Computed values

orthorhombic Ta2WMo2 (Fmm2), (010) surface plane, 9.1 Å thick
functional: DFT (PBEsol)
density of states N(E) averaged over approximately E_F ± 0.2 eV: 0.771 states/eV per atom

monoclinic PdAuBi4 (P21/c), (010) surface plane, 13.6 Å thick
functional: OFR2
density of states N(E) averaged over approximately E_F ± 0.2 eV: 0.430 states/eV per atom

tetragonal CuSnSb2 (I-42d)
functional: DFT (PBEsol)
density of states N(E) averaged over approximately E_F ± 0.2 eV: 0.509 states/eV per atom
Hill-averaged shear modulus G_H: 7.68 GPa
E_Hill: 22.01 GPa
elastic tensor component C11: 59.34 GPa
elastic tensor component C12: 55.25 GPa
elastic tensor component C13: 50.31 GPa

cubic MgRuIrGe (F-43m), (110) surface plane, 8.5 Å thick
functional: DFT-LDA
density of states N(E) averaged over approximately E_F ± 0.2 eV: 0.769 states/eV per atom

monoclinic Ti4CN3 (P2/c), (110) surface plane, 7.6 Å thick
functional: optB88-vdW
density of states N(E) averaged over approximately E_F ± 0.2 eV: 0.288 states/eV per atom

monoclinic ZrTiSe2Te2 (Pm), isolated sheet, 2-layer
functional: r2SCAN meta-GGA
density of states N(E) averaged over approximately E_F ± 0.2 eV: 0.212 states/eV per atom

cubic Mn4CuS8 (F-43m), (001) surface plane, 13.8 Å thick
functional: r2SCAN meta-GGA
remark: not the ground state
density of states N(E) averaged over approximately E_F ± 0.2 eV: 0.265 states/eV per atom
spin polarisation near the Fermi level: 88.11 %
max. atomic spin moment m_s: 3.551 Bohr magnetons

orthorhombic Ta2Nb3Ru (Cmmm), (010) surface plane, 13.6 Å thick
functional: DFT (PBEsol)
density of states N(E) averaged over approximately E_F ± 0.2 eV: 0.839 states/eV per atom

orthorhombic RuRh5Al6 (Immm), (001) surface plane, 18.9 Å thick
functional: optB88-vdW
density of states N(E) averaged over approximately E_F ± 0.2 eV: 0.275 states/eV per atom

orthorhombic BaIn (Cmcm), (001) surface plane, 5.5 Å thick
functional: DFT (PBEsol)
density of states N(E) averaged over approximately E_F ± 0.2 eV: 1.029 states/eV per atom

orthorhombic Ta8Pt (Fmmm), (001) surface plane, 6.8 Å thick
functional: DFT (PBEsol)
density of states N(E) averaged over approximately E_F ± 0.2 eV: 1.327 states/eV per atom

tetragonal TiTaMoAl (P4mm)
functional: r2SCAN meta-GGA
density of states N(E) averaged over approximately E_F ± 0.2 eV: 0.488 states/eV per atom
avg. Fermi velocity v_F: 3.131 10⁵ m/s

Sc4InC2S (P-6m2)
functional: DFT (PBEsol)
density of states N(E) averaged over approximately E_F ± 0.2 eV: 0.385 states/eV per atom
Hill-averaged shear modulus G_H: 67.25 GPa
E_Hill: 165.8 GPa
elastic tensor component C11: 214.3 GPa
elastic tensor component C12: 66.42 GPa
elastic tensor component C13: 42.72 GPa

tetragonal Ba4Sr4Ca5 (I4/m), (100) surface plane, 7.4 Å thick
functional: HSE06 hybrid DFT
density of states N(E) averaged over approximately E_F ± 0.2 eV: 1.157 states/eV per atom

tetragonal MgLaZnIn2 (I-4m2)
functional: r2SCAN+rVV10
density of states N(E) averaged over approximately E_F ± 0.2 eV: 0.268 states/eV per atom

Ti6MnP2 (P-62m), (10-10) surface, 11.7 Å film
functional: r2SCAN meta-GGA
remark: doubtful
density of states N(E) averaged over approximately E_F ± 0.2 eV: 0.752 states/eV per atom
spin polarisation near the Fermi level: 4.24 %
max. atomic spin moment m_s: 0.870 Bohr magnetons

rhombohedral Be6NiZn (R-3m), (11-20) surface plane, 3.7 Å thick
functional: HSE06 hybrid DFT
density of states N(E) averaged over approximately E_F ± 0.2 eV: 0.292 states/eV per atom

cubic AgAuSn (F-43m), (110) surface plane, 9.0 Å thick
functional: mBEEF
remark: doubtful
density of states N(E) averaged over approximately E_F ± 0.2 eV: 0.278 states/eV per atom

alpha-HfSb2, (010) surface plane, 18.7 Å thick
functional: DFT (PBEsol)
density of states N(E) averaged over approximately E_F ± 0.2 eV: 0.478 states/eV per atom

hexagonal InSn (P-6m2), (11-20) surface plane, 14.6 Å thick
functional: HSE12
density of states N(E) averaged over approximately E_F ± 0.2 eV: 0.436 states/eV per atom

tetragonal LaCu2P2 (I4/mmm), (101) surface plane, 11.0 Å thick
functional: HSE06 hybrid DFT
density of states N(E) averaged over approximately E_F ± 0.2 eV: 0.234 states/eV per atom

tetragonal PtNi2 (I41/amd), (001) surface plane, 22.0 Å thick
functional: r2SCAN meta-GGA
density of states N(E) averaged over approximately E_F ± 0.2 eV: 1.106 states/eV per atom
spin polarisation near the Fermi level: -77.09 %
max. atomic spin moment m_s: 0.943 Bohr magnetons

TaW2MoN4 (P-6m2)
functional: HSEsol+SOC
density of states N(E) averaged over approximately E_F ± 0.2 eV: 0.284 states/eV per atom

MoIr2Co (I4/mmm), (100) surface, 7.6 Å film
functional: HSE06 hybrid DFT
density of states N(E) averaged over approximately E_F ± 0.2 eV: 0.564 states/eV per atom
spin polarisation near the Fermi level: -10.18 %
max. atomic spin moment m_s: 2.200 Bohr magnetons

monoclinic Pd5Zn6 (C2/m), (010) surface plane, 12.8 Å thick
functional: DFT (PBEsol)
density of states N(E) averaged over approximately E_F ± 0.2 eV: 0.308 states/eV per atom

ScVB4 (P6/mmm), (11-20) surface, 7.6 Å film
functional: HSE06 hybrid DFT
density of states N(E) averaged over approximately E_F ± 0.2 eV: 0.277 states/eV per atom

cubic Cs2WBr6 (Fm-3m), (111) surface plane, 12.2 Å thick
functional: rVV10
density of states N(E) averaged over approximately E_F ± 0.2 eV: 1.407 states/eV per atom

tetragonal La5In3 (I4/mcm), (100) surface plane, 12.7 Å thick
functional: HSE06 hybrid DFT
density of states N(E) averaged over approximately E_F ± 0.2 eV: 0.849 states/eV per atom

tetragonal V3Ga2 (P4/mbm)
functional: BEEF-vdW
density of states N(E) averaged over approximately E_F ± 0.2 eV: 0.549 states/eV per atom

Sr2Ni2As2N (C2/m), (010) surface, 7.9 Å film
functional: DFT (PBEsol)
density of states N(E) averaged over approximately E_F ± 0.2 eV: 0.480 states/eV per atom

D019 Fe3Ga (P63/mmc)
functional: HSE06 hybrid DFT
density of states N(E) averaged over approximately E_F ± 0.2 eV: 0.369 states/eV per atom
spin polarisation near the Fermi level: -42.39 %
max. atomic spin moment m_s: 2.873 Bohr magnetons
experiment: Fe3Ga (Fm-3m): ordered moment 2.18 μB (for Fe, 298 K, site D)

tetragonal ordered CoIn0.2Al0.8 (P4/mmm), (101) surface plane, 11.1 Å thick
functional: optPBE-vdW
density of states N(E) averaged over approximately E_F ± 0.2 eV: 0.653 states/eV per atom
max. atomic spin moment m_s: 1.502 Bohr magnetons